Calculated properties

1. α-cristobalite SiO2(101) with 4.9 Si-H per nm², etch step (*O)3SiH + HCl(g) → (*O)2SiHCl + *OH (HCl breaking the Si-O back bond), in-plane cell area of 1.63 nm²: r²SCAN+rVV10 dipole change Δμ per cell along the outward surface normal (adsorbed-product state minus starting surface) 0.02 e Å
2. F-Si(100) surface (2×1, 1 F on each dimer atom), etch step (*Si)2(*SiF)SiF + HF(g) → (*Si)(*SiF)SiF2 + *SiH (HF breaking the Si-Si back bond; doped with P; P in place of a subsurface Si, two bonds from the site), in-plane cell area of 1.18 nm²: r²SCAN+rVV10 (remark: a state is metallic, and so sensitive to the k-mesh; for very heavy doping, and the dopant's effect is uncertain by about 0.1 eV) dipole change Δμ per cell along the outward surface normal (adsorbed-product state minus starting surface) 0.00 e Å